| crystal | symmetry | system | functional | remark | result |
|---|---|---|---|---|---|
| CoAl(001)/PbTiO3(001)/CoAl(001) capacitor (P4mm film, Co-terminated electrodes) under short-circuit boundary conditions | - | 16 cation planes thick, ending in TiO2 below and PbO above, CsCl-type CoAl strained to fit the film, abrupt single-domain model, polarized toward the top interface, planes counted from the interface that the polarization points away from | r2SCAN+rVV10 | not checked against measurements | mean net Bader charge on the cations of cation layer 13 2.30 e; mean net Bader charge on the cations of cation layer 14 1.43 e; mean net Bader charge on the cations of cation layer 15 2.26 e; mean net Bader charge on the cations of cation layer 16 1.01 e |
| [Ag(C3H4N2)2]+ in aqueous media | - | linear, singlet, ligand bound by 2 ring N, protonated at ring N ×2; ligand, in any protonation state: imidazole | ωB97M-V/SMD//B3LYP-D4 with no outer waters | - | IAO-derived charge on the silver atom 0.65 e; mean intrinsic atomic orbital charge per imidazole ligand 0.17 e; q_IAO(most positive H) 0.376 e |
| an α-In2Se3-type monolayer of AlGaTe3 (Te-Al-Te-Ga-Te from the bottom) | - | relaxed from a polar start, fourfold metal below and sixfold above | LDA | not checked against measurements; the polar form is unstable; another form is lower than the polar one | cell parameter a 4.042 Å |
| diffusion of the pair of substitutional P and a vacancy on Al sites along the coincidence interface of Al3Sc(111) with O-terminated α-quartz SiO2(0001) | - | matched at 3:4 surface cells, rotated by 30°, SiO2 strained by 1.7% and 1.7% | r²SCAN | this method missed its lab check; an idealized interface; a lower structure may exist | diffusion barrier along [10-1] 2.90 eV; diffusion barrier along [-12-1] 2.90 eV; migration barrier along the easiest direction, referenced to bulk 1.61 eV; migration barrier in the easiest direction minus the bulk's, plus the segregation energy -1.44 eV |
| amorphous In-Zn mixed oxide with a molar In-to-Zn ratio of 5:1 | - | O atom (of a hydroxyl; neighbours In at 2.16 Å (which has 6 O), In at 2.25 Å (5 O); H at 0.981 Å; 0.98 Å from the defect) at interstitial H (charge +1; as a hydroxyl; nearest metals In at 2.6 Å, In at 2.6 Å, In at 2.6 Å, In at 2.8 Å and In at 3.4 Å) | HSE06 ΔSCF on r2SCAN geometries | a learned potential made the glass; without the cell's charged background, about 0.2 eV higher per unit of positive charge | O 1s BE shift vs. mean O BE of the defect-free film 1.28 eV |
| reconstructed amorphous InGaZnO4 with OH, plus 1.7 HCl per nm² | - | recoil ejection of GaCl from the surface, kick along the outward normal to the group GaCl as a whole, which has 3 Ga-O bonds to the surface and whose Ga lies 1.71 Å below the highest atom, 1.16 nm² cell at 0 K, one trajectory after a recoil of 9.045 eV, the departing fragment being the kicked atoms with any ligands that hung on them, less any that have broken away | r2SCAN molecular dynamics | may be off, as the trajectory didn't conserve energy well; a learned potential made the glass | perpendicular kinetic energy of the ejecting fragment, t = 181.3 fs 0.67 eV; perpendicular kinetic energy of the ejecting fragment, t = 238.68 fs 0.23 eV; perpendicular kinetic energy of the ejecting fragment, t = 339.18 fs 0.23 eV; perpendicular kinetic energy of the ejecting fragment, t = 442.68 fs 0.12 eV |
| interstitial C at the Σ5 (310)[001] symmetric tilt grain boundary in bcc Mo | - | one C atom per 0.31 nm² of boundary, pulled along its normal at 0 K with the lateral lattice held, 52-site bicrystal 5.2 Å across at its narrowest with boundaries 13 Å apart, strain counted from the clean bicrystal's length | r²SCAN | - | maximally elongated Mo–Mo bond length, 0% strain 2.79 Å; max. cavity radius r_max (to nearest nucleus, ε = 0%) 2.3 Å |
| single layer SnSiS2 of SnS type (upper: Si and S, lower: Sn and S) | - | relaxed from a polar start | HSE06 on r2SCAN+rVV10 geometries | not checked against measurements; another form is lower than the polar one | calculated Eg 1.55 eV |
| otherwise hydrogen-covered silicon (111) face | - | band of the Si-Cl stretch of Cl bonded to Si (2 modes per cell) at the reacting site after the step SiH2Cl2(g) → SiH2Cl* + Cl* (at two neighbouring top atoms (bare Si and bare Si)), 1.2 nm² cell | PBEsol | the product may have lower forms | mean length of the bonds involved in the stretch 2.079 Å |
| CH3CH2OH* → CH3CH2O* + H* on Ru(0001) precovered with 1.3 dmpd nm⁻² | - | 1.59 nm² cell, dmpd: 2,4-dimethylpentadienyl | RPBE//rev-vdW-DF2 | not checked against measurements | reaction energy E_rxn, non-interacting separate adsorbates -0.39 eV |
| 4H-silicon carbide | - | defect pair of the O interstitial and Si on the C site (O_i–Si_C), 4H polytype, charge -1, spin 1/2, on the hexagonal site of C, about Cs symmetry | DD-PBE0 on HSE06 geometries | this charge is never the stable one | total spin population on the C atoms 0.21 electrons; total spin population on the O atoms 0.14 electrons; total spin population on the Si atoms 0.65 electrons |
| monoclinic ZrO2 | P21/c | Cl on O's site next to Sc on Zr's site, charge -1, spin 1/2, on the O site with 3 Zr at a mean 2.09 Å, about C1 symmetry, nucleus: O with 4 Zr at 2.11 to 2.30 Å, 2.11 Å from the atom with the most spin | PBEsol on HSE06 geometries | - | ¹⁷O A_iso 2.19 MHz; ¹⁷O dipolar hyperfine coupling T (A∥ = a_iso + 2T) -5.64 MHz; nuclear quadrupole coupling constant of ¹⁷O -0.32 MHz; atomic spin population (Voronoi partitioning) 0.065 electrons |
| B-substituted InGaZnO4 (R3m, 11.1% of the Ga sublattice, 1.4×10²¹ cm⁻³) | - | crystal with Ga and Zn in separate layers, periodic array of neutral dopants, at the undoped r2SCAN lattice, site symmetry m, no spin-orbit coupling | r²SCAN | not checked against measurements; another form is close in energy, and other methods may prefer it | rms electron–defect scattering matrix element of the dopant multiplied by supercell volume Ω, for q = 0.73 Å⁻¹ at 1.51 eV from the conduction band edge 48 eV Å³ |
| N diffusion in bulk hcp Ti | - | - | RPBE | the same calculation in r2SCAN missed its lab check | Em of interstitial N 2.30 eV |
| magnesium oxide | - | defect pair of substitutional Ti on the Mg site and substitutional B on the Mg site (Ti_Mg–B_Mg), charge -1, spin 1, about Cs symmetry, nucleus: O with 5 Mg at 1.98 to 2.06 Å, 4.7 Å from the atom with the most spin | r2SCAN on HSE06 geometries | - | nuclear quadrupole coupling constant of ¹⁷O 1.46 MHz; atomic spin population (Voronoi partitioning) 0.009 electrons |
| aluminum nitride | - | defect pair of substitutional Zr on the Al site and substitutional Ti on the Al site (Zr_Al–Ti_Al), charge -1, spin 1/2, about Cs symmetry, nucleus: Al with 4 N at 1.80 to 1.91 Å, 3.19 Å from the atom with the most spin, mean of 2 alike | PBEsol on HSE06 geometries | the ground state is unsure; the isotropic part lacks core polarization | a_iso(²⁷Al) 22.0 MHz; b(²⁷Al) = (A∥ − A_iso)/2 1.45 MHz |